Simulation summary

According to DFT (r2SCAN), the (201) surface of CaSn2O5 (Pbam) has a surface formation energy of 1.09 J/m^2.
At the DFT (r2SCAN) level, the (-1 1 2) surface of titanium tin oxide TiSn4O10 (P-1) shows a surface formation energy of 1.23 J/m^2.
At the DFT (r2SCAN) level, the (0 0 1) surface of hafnium gallium silicide Hf4GaSi (P4/mcc) shows a surface formation energy of 2.20 J/m^2.
At the DFT (r2SCAN) level, the (1 0 3) surface of intermetallic RePd (P4/mmm) shows a surface formation energy of 2.29 J/m^2.